First-principles data

We ran RPBE on adsorbed SiH$_{4}$ on bare Ru(0001) (coverage 0.99 per nm², reacted: split into SiH (on Ru) and 3 × H (on Ru), 3 Si-H bonds opened) (remark: the same calculation in r2SCAN+rVV10 missed its lab check) and found that its reactive adsorption energy E$_{ads}$ vs. gas-phase adsorbate (more negative = stronger binding) is -2.65 eV. When CH$_{3}$C(CH)CH* → CH$_{3}$C(C)CH* + H* on the N-terminated ε-TaN(10-11) surface is calculated with rev-vdW-DF2 (remark: not checked against measurements), the energy change of the surface reaction, each species adsorbed on its own is -0.15 eV. We ran ωB97M-V//ωB97X-D3(BJ) on the gas-phase dissociative electron attachment e⁻ + ReF4 → ReF3 + F⁻ (remark: not checked against measurements) and found that its E$_{th}$ (thermochemical, 0 K) is 1.23 eV. We ran r²SCAN+rVV10//rev-vdW-DF2 on CH$_{3}$Cl* on γ-TiAl(110) with Al termination (remark: the same calculation in rev-vdW-DF2 missed its lab check on binding energies; the slab's lower magnetic state isn't used) and found that its harmonic ΔG$_{ads}$ at 200 °C, 10 Pa is 0.67 eV, its harmonic ΔG$_{ads}$ at 300 °C, 10 Pa is 0.87 eV and its harmonic ΔG$_{ads}$ at 400 °C, 10 Pa is 1.07 eV. When an Li atom dissolved interstitially in amorphous Zr$_{2}$Al$_{2}$O$_{7}$ (midgap Fermi level) is calculated with DFT (r2SCAN) (remark: not checked against measurements; a learned potential made the glass), the ground-state charge state is 1 e. When the reaction AlH3(N(CH3)3)(g) + MoO2Br2(g) → Mo(s) + 1/2 AlBr3(g) + 1/2 AlBr(g) + HCN(g) + 2 CO(g) + 11/2 H2(g) is calculated with ωB97M(2) with measured sublimation enthalpies (remark: the same calculation in ωB97M-V missed its lab check), the change in enthalpy on reaction, ΔH, at 298 K is 3.24 eV. We ran RPBE//r²SCAN+rVV10 on the reaction Al* + TiF4(g) → [1 Ti in Al's place, with 1 F adsorbed]* + AlF3(g) at a top Al atom (originally bonded to 3 O) on bare amorphous Al2O3 (1.11 nm² cell) (remark: not checked against measurements; one patch of a glass that a learned potential made) and found that its ΔE$_{conv}$ is 0.09 eV. We ran LC-ωPBE-D3(BJ)/SMD//B3LYP-D4 with no outer waters on the aqueous conversion of [Ni(OH)2(H2O)4]⁺ (octahedral, doublet) to [Ni(OH)2(H2O)3]⁺ (square pyramidal, doublet) (balanced by liquid water) (remark: not checked against measurements) and found that its ΔG° at 25 °C is 8.9 kJ mol⁻¹. We ran a collision-limit estimate on r²SCAN-D4//PBE0-D3(BJ) on the gas-phase reaction WCl(NH2)5 → WCl(NH2)4 + NH2 (remark: not checked against measurements) and found that its log₁₀ of the upper-bound high-pressure-limit rate coefficient in s⁻¹ at 200 °C is -3.1, its log₁₀ of the upper-bound high-pressure-limit rate coefficient in s⁻¹ at 300 °C is 0.8 and its log₁₀ of the upper-bound high-pressure-limit rate coefficient in s⁻¹ at 400 °C is 3.6. We ran rev-vdW-DF2 on the NiSi(111) slab with one O atom substituted at the Si site 2.5 Å below its Ni/Si-terminated surface (off-site relaxation of O, indices for a cell with b < a < c) (remark: a whole plane shifted sideways, so it may depend on the slab's size; metastable, as the impurity lies over 1 eV lower away from the site) and found that its signed vertical distance of O above the clean slab's top atoms is -2.14 Å, its off-center displacement of O is 1.14 Å, its shortest O–Si distance is 1.82 Å, its shortest O–Ni distance is 1.99 Å, its Bader net atomic charge Q(O) is -1.46 e and its maximum host-atom displacement Δr$_{max}$ is 0.56 Å. When the gas-phase DEA reaction IrF$_{4}$ + e⁻ → IrF$_{3}$ + F⁻ is calculated with r²SCAN-D4//ωB97X-D3(BJ) (remark: not checked against measurements), the E$_{th}$ (thermochemical, 0 K) is 1.00 eV. We ran PBEsol on HSE06 geometries on In-site Fe (Fe$_{In}$) in c-indium oxide (charge state 0, total spin 5/2, In site with CN = 6 (avg. In–O 2.19 Å), point group ≈ C2) and found that its total spin-up minus spin-down population of the Fe atoms is 4.05 electrons, its total spin-up minus spin-down population of the In atoms is 0.06 electrons and its total spin-up minus spin-down population of the O atoms is 0.89 electrons. We ran RPBE//rev-vdW-DF2 on Al(CH2CHCH2)Cl2* dissociation into AlCl2* and CH2CHCH2* on the Al/Co-terminated CoAl(110) surface (remark: this method puts whole depositions too far uphill) and found that its energy change of the surface reaction, each species adsorbed on its own is -0.17 eV. When a Ga atom (bonded to 4 O; to 5 O without the defect; 2.40 Å from the defect) at an O vacancy (charge +2; the missing O was bonded to 1 In, 2 Ga and 1 Zn; nearest metals In at 2.2 Å, Ga at 2.2 Å, Ga at 2.4 Å, Zn at 3.1 Å and Ga at 3.2 Å) in a-InGaZnO (In:Ga:Zn = 4:2:3) is calculated with LAK on r²SCAN geometries (remark: such values missed their lab check; a learned potential made the glass; the structure isn't a minimum in HSE06), the quadrupole interaction constant C_Q of the ⁷¹Ga nucleus is 21.1 MHz. We ran r²SCAN with semicore states on an O atom (bonded to 1 In, 2 Ga and 1 Zn at 1.94 to 2.10 Å) in a-InGaZnO (In:Ga:Zn = 1:3:2) (undefected host, quenched structure no. 3) (remark: such values missed their lab check; a learned potential made the glass) and found that its ¹⁷O quadrupolar coupling constant C_Q is -1.79 MHz. We ran RPBE on the interface of fcc Cu(001) with overlying hcp Ru(10-10) (stacking from bottom to top, 11:6 coincidence cell, strain ≤ 1.8%, close-packed rows rotated by 18° from one crystal to the next) (remark: the same calculation in r2SCAN missed its lab check; an idealized interface) and found that its W$_{adh}$, Ru on Cu is 2.68 J/m^2. We ran rev-vdW-DF2//r²SCAN+rVV10 on the reaction Hf(NO3)4 → HfN4O12* (with its ring open) at a full inhibitor layer of acetylacetone (enol) (bound by Hacac → C5H7O2* + ½ H2; 2.7 per nm²) on bare W(110) (1.48 nm² cell) (remark: not checked against measurements; other bonds change too) and found that its ΔE$_{rxn}$ (separated reactants → adsorbed products) is -6.02 eV. We ran optB88-vdW//rev-vdW-DF2 on the reaction Sc(CH3C(CH2)CH3)Cp2* → ScCp2* + CH3C(CH2)CH3* on Al/Sc-terminated Al3Sc(111) (remark: this method puts whole depositions too far uphill) and found that its energy change of the surface reaction, each species adsorbed on its own is -0.54 eV. We ran r²SCAN-D4//ωB97X-D3(BJ) on the gas-phase ion-pair formation e⁻ + SiMe2(CF3) → SiMe2⁺ + CF3⁻ + e⁻ (remark: not checked against measurements) and found that its E$_{th}$ (thermochemical, 0 K) is 8.79 eV. When the gas-phase dissociation AsH(OMe)⁻ → As(OMe) + H⁻ is calculated with ωB97M-V//ωB97X-D3(BJ) (remark: not checked against measurements), the E$_{diss}$ at 0 K is 3.10 eV. We ran LDA on r²SCAN+rVV10 geometries on an isolated slab with 5 metal-atom layers built from bulk ferroelectric Pca21 ZrO$_{2}$ in the (100) orientation (c as the polar axis, unpassivated) (remark: not checked against measurements; it may have no barrier to the lower form; only metastable) and found that its surface energy γ (mean of both faces) is 1.7 J/m^2, its ΔE$_{tot}$ w.r.t. the bulk P21/c phase is 594.0 meV per cation and its absolute vacuum-level difference between the two surfaces is 0.01 eV. When an unsupported Ø 0.74 nm nanowire with [010] axial orientation, made of IrSi (iridium monosilicide) [Pnma] (wire stoichiometry Ir$_{5}$Si$_{5}$, 10 atoms in the 1D unit cell, temperature 300 K, axial current flow) is calculated with DFT (r2SCAN) (remark: not checked against measurements; magnetic here, unlike the bulk, perhaps spuriously; functionals differ widely on its moments; its moments gain little, and may vanish with more k-points), the G$_{ball}$ is 2.97 G₀, the conductance per unit cross-section in the ballistic limit is 0.528 ×10¹⁵ S/m², the ballistic conductance per unit area normalised by its bulk value is 0.775, the CRTA conductivity divided by the bulk value at identical τ is 0.462 and the percentage of ballistic conductance carried by majority-spin electrons is 59 %. When the reaction Mo(C6H6)2 → C12H11Mo* + H* (by C-H scission, with the H going to the surface's N) on pristine (100) surface of TiN (A = 1.16 nm² per cell) is calculated with r²SCAN+rVV10, the atoms-in-molecules (AIM) charge of the reacting Ti atom at the transition state is 1.88 e, the atoms-in-molecules (AIM) charge of the reacting N atom at the transition state is -1.74 e, the atoms-in-molecules (AIM) charge of the reacting C atom at the transition state is -0.44 e and the atoms-in-molecules (AIM) charge of the reacting H atom at the transition state is 0.34 e. We ran DLPNO-CCSD(T)/CBS//B3LYP-D4 plus ωB97M-V/SMD solvation with no outer waters on the aqueous equilibrium [Sb(OH)3] + H4SiO4 ⇌ [Sb(H3SiO4)(OH)2(H2O)] (ligand, in any protonation state: silicate) (remark: not checked against measurements, and ωB97M-V/SMD's mean absolute error on binding constants is 8.1 log units) and found that its logarithmic equilibrium constant log K at 25 °C is -2.2.